r2SCAN+rVV10 with HSE06 band edges gives Pnma YScO3(001) on F-43m BAs(110) a valence band offset ΔE<sub>v</sub> (positive if lower in BAs) of -4.70 eV and a conduction band offset ΔE<sub>c</sub> (positive if lower in BAs) of -0.152 eV. r2SCAN+rVV10 with HSE06 band edges gives the orthorhombic Gd<sub>3</sub>NbO<sub>7</sub>(100)/cubic MgS(100) interface, coincidence cell 2 (remark: 4f levels left out) a valence band offset ΔE<sub>v</sub> (positive if lower in MgS) of -1.44 eV and a conduction band offset ΔE<sub>c</sub> (positive if lower in MgS) of -1.01 eV. r2SCAN+rVV10 with HSE06 band edges predicts that P63/mmc Li3As(0001) on Fm-3m GeTe(111) has a valence band offset ΔE<sub>v</sub> (positive if lower in GeTe) of -0.260 eV and a conduction band offset ΔE<sub>c</sub> (positive if lower in GeTe) of 0.541 eV. r2SCAN+rVV10 with HSE06 band edges gives the tetragonal Ag<sub>2</sub>ZnSnS<sub>4</sub>(001)/orthorhombic BaTiO<sub>3</sub>(100) interface a valence band offset ΔE<sub>v</sub> (positive if lower in BaTiO<sub>3</sub>) of 1.67 eV and a conduction band offset ΔE<sub>c</sub> (positive if lower in BaTiO<sub>3</sub>) of -0.520 eV. r2SCAN+rVV10 with HSE06 band edges predicts that P4/nmm Bi2OS2(001) on Fm-3m PbTe(100) has a valence band offset ΔE<sub>v</sub> (positive if lower in PbTe) of -0.735 eV and a conduction band offset ΔE<sub>c</sub> (positive if lower in PbTe) of -0.181 eV. r2SCAN+rVV10 with HSE06 band edges predicts that Pnma SrZnO2(001) on P42/m La2Pd2O5(100) has a valence band offset ΔE<sub>v</sub> (positive if lower in La<sub>2</sub>Pd<sub>2</sub>O<sub>5</sub>) of -0.793 eV and a conduction band offset ΔE<sub>c</sub> (positive if lower in La<sub>2</sub>Pd<sub>2</sub>O<sub>5</sub>) of 0.201 eV. r2SCAN+rVV10 with HSE06 band edges predicts that the cubic HfO<sub>2</sub>(110)/cubic ZnSe<sub>2</sub>(110) interface has a valence band offset ΔE<sub>v</sub> (positive if lower in ZnSe<sub>2</sub>) of -2.86 eV and a conduction band offset ΔE<sub>c</sub> (positive if lower in ZnSe<sub>2</sub>) of 0.919 eV. r2SCAN+rVV10 with HSE06 band edges predicts that the rhombohedral SrCN<sub>2</sub>(01-12)/hexagonal MoSe<sub>2</sub>(0001) interface has a valence band offset ΔE<sub>v</sub> (positive if lower in MoSe<sub>2</sub>) of -0.0366 eV and a conduction band offset ΔE<sub>c</sub> (positive if lower in MoSe<sub>2</sub>) of 2.97 eV. r2SCAN+rVV10 with HSE06 band edges gives the rhombohedral AgScO<sub>2</sub>(0001)/tetragonal CdAs<sub>2</sub>(110) interface a valence band offset ΔE<sub>v</sub> (positive if lower in CdAs<sub>2</sub>) of -0.509 eV and a conduction band offset ΔE<sub>c</sub> (positive if lower in CdAs<sub>2</sub>) of 2.10 eV. r2SCAN+rVV10 with HSE06 band edges predicts that the cubic MgSe(100)/cubic SiGe(110) interface has a valence band offset ΔE<sub>v</sub> (positive if lower in SiGe) of -1.49 eV and a conduction band offset ΔE<sub>c</sub> (positive if lower in SiGe) of 0.0433 eV. r2SCAN+rVV10 with HSE06 band edges gives the orthorhombic Bi<sub>2</sub>SiO<sub>5</sub>(100)/tetragonal Cu<sub>2</sub>ZnSnS<sub>4</sub>(100) interface a valence band offset ΔE<sub>v</sub> (positive if lower in Cu<sub>2</sub>ZnSnS<sub>4</sub>) of -2.40 eV and a conduction band offset ΔE<sub>c</sub> (positive if lower in Cu<sub>2</sub>ZnSnS<sub>4</sub>) of 0.0111 eV. r2SCAN+rVV10 with HSE06 band edges predicts that the rhombohedral Fe<sub>2</sub>O<sub>3</sub>(01-12)/hexagonal ZnO(11-20) interface has a valence band offset ΔE<sub>v</sub> (positive if lower in ZnO) of 0.331 eV and a conduction band offset ΔE<sub>c</sub> (positive if lower in ZnO) of 1.25 eV.